Computed values

When Zn₂MgRb₂Si₂H₁₂ (space group R3̄m, No. 166) is calculated with r2SCAN, the optical dielectric constant calculated with r2SCAN is 2.92.
We ran r2SCAN on Ta₂Sr₂Rb₃Cs₂O₈F₃ (space group P1̄, No. 2) and found that its optical dielectric constant calculated with r2SCAN is 2.37.